{"compound": "2×2 Si(111) (adatoms plus rest atoms), clean", "system": "etch step XeF2(g) → F (on 1 Si) + XeF (on 1 Si) (XeF2 breaking its Xe-F bond), 1.54 nm² slab cell", "method": "HSE06-D3(BJ)//r2SCAN+rVV10", "remark": "not checked against measurements", "reaction energy (from the separated reactants to the product) [eV]": -4.26}
{"compound": "reaction AlI* + H* → Al* + HI* on Al/Cu-terminated θ-CuAl2(101)", "method": "optB88-vdW//rev-vdW-DF2", "remark": "this method puts whole depositions too far uphill", "reaction energy (each species adsorbed separately) [eV]": 1.51}
{"compound": "GeS2 (amorphous)", "system": "reaction S-S + HCl → S-Cl + H-S of one molecule with one S-S bond, typical homopolar bond of 2.06 Å, target S with 1 S and 1 Ge neighbours, departing S with 1 S and 1 Ge neighbours, making 94° with the bond", "method": "r2SCAN+rVV10", "remark": "this method missed its lab check on reaction energies; a learned potential made the glass", "reaction energy (from the free gas and the empty glass, negative if favourable) [eV]": 0.34}
{"compound": "hydroxylated α-Al2O3(0001) (15.3 bridging OH nm⁻²)", "system": "reaction O-H* + O-W(NtBu)2(NMe2)* → (O)2W(NtBu)2* + HNMe2 (later ligand exchange; following O-H* + W(NtBu)2(NMe2)2 → O-W(NtBu)2(NMe2)* + HNMe2; the grafted W is bonded to one O and two OH of the surface), A_cell = 1.37 nm²", "method": "rev-vdW-DF2//r2SCAN+rVV10", "remark": "not checked against measurements; other bonds change too", "reaction energy (to the separated products) [eV]": 1.56, "desorption energy of the gaseous product [eV]": 1.65}
{"compound": "reaction Ru(cyclo[CH2CHCHCHCHCH])* → Ru* + cyclo[CH2CHCHCHCHCH]* on Ru/Si-terminated CsCl-type RuSi(110) precovered with 14.4 Si per nm²", "system": "slab cell with a surface area of 0.97 nm²", "method": "r2SCAN+rVV10//rev-vdW-DF2", "remark": "this method puts whole depositions too far uphill", "reaction energy (each species adsorbed separately) [eV]": 0.04}
{"compound": "clean InN(000-1)-(2×2) with In adatoms", "system": "reaction H2O(g) → OH* + H* (dissociative adsorption; OH goes to the In adatom and H to the N rest atom) at an adatom and the nearest rest atom (bare In and bare N), in-plane supercell area 1.30 nm²", "method": "r2SCAN+rVV10", "remark": "not checked against measurements", "reaction energy (from the separated reactants to the product) [eV]": -2.72}
{"compound": "reaction Hf(cyclo[CCHCHCHCH])Cl3* → HfCl3* + cyclo[CCHCHCHCH]* on Hf/N-terminated HfN(100)", "method": "optB88-vdW//rev-vdW-DF2", "remark": "this method puts whole depositions too far uphill", "reaction energy (each species adsorbed separately) [eV]": 1.47}
{"compound": "the reaction cyclo[CH(SiI)CHCHCHCH]* → cyclo[CH(Si)CHCHCHCH]* + I* on Mo/Si-terminated tetragonal MoSi2(110)", "method": "optB88-vdW//rev-vdW-DF2", "remark": "not checked against measurements", "reaction energy (each species adsorbed separately) [eV]": 0.17}
{"compound": "densified SiO2 glass", "system": "reaction Si-O + HCl → Si-Cl + H-O of one molecule with one Si-O bond, arithmetic mean across 3 typical bonds", "method": "r2SCAN+rVV10", "remark": "this method missed its lab check on reaction energies; the glass is a bond-switching model; at some sites the attacked bond doesn't fully break", "reaction energy (from the free gas and the empty glass, negative if favourable) [eV]": 1.85}
{"compound": "SiHI2(ads) → SiI2(ads) + H(ads) on HfSi(210) (Si termination, b < c < a setting)", "method": "optB88-vdW//rev-vdW-DF2", "remark": "not checked against measurements; an adsorbate has partly split", "reaction energy (each species adsorbed separately) [eV]": 0.16}
{"compound": "elementary step N2H4* → NH2NH* + H* on the Ru(10-15) surface precovered by 1.2 chd nm⁻²", "system": "1.69 nm² cell, chd: 1,3-cyclohexadiene", "method": "optB88-vdW//rev-vdW-DF2", "remark": "not checked against measurements", "reaction energy (each species adsorbed separately) [eV]": -0.73}
{"compound": "Zr2Al2O7 (amorphous)", "system": "reaction Al-O + H2 → Al-H + H-O of one molecule with one Al-O bond, one 1.81 Å bond screened for low product energy, nearest neighbours 5 O for the attacked Al and 2 Al plus 1 Zr for the leaving O, whose remaining bonds lie 104° and 136° from this one", "method": "r2SCAN+rVV10", "remark": "this method missed its lab check on reaction energies; a learned potential made the glass; other bonds change too; the search is unsure in glasses with a metal; the attacked bond doesn't fully break", "reaction energy (from the free gas and the empty glass, negative if favourable) [eV]": 0.89}